First-principles data

Calculations on PtZrSe4 in P2/m, No. 10 (uniaxial [100] strain of +1.5%) with DFT (LDA) yield an average volume per atom of 21.7 Å^3/atom.